Simulation summary

We ran r2SCAN meta-GGA on Sr2Rh2Al (20-1) in #15 and found that its E_surf is 0.91 J/m².

We ran r2SCAN+rVV10 on ordered In0.75Ga0.25Bi (211) in #215 and found that its E_surf is 0.49 J/m².

We ran r2SCAN meta-GGA on BaMg2Cl6 (11-20) in #162 and found that its E_surf is 0.31 J/m².

When CsAsOF4 (001) in #14 is calculated with r2SCAN+rVV10, the E_surf is 0.21 J/m².

When TiFe14Al (011) in #65 is calculated with r2SCAN meta-GGA, the E_surf is 2.36 J/m².

When AuGaO2 (20-21) in #194 is calculated with r2SCAN meta-GGA (remark: may be polar), the E_surf is 1.03 J/m².

When Cd2GeS4 (103) in #82 is calculated with r2SCAN meta-GGA (remark: may be polar), the E_surf is 0.59 J/m².

We ran r2SCAN meta-GGA on the (114) surface of TiW2Re in Immm and found that its E_surf is 3.56 J/m².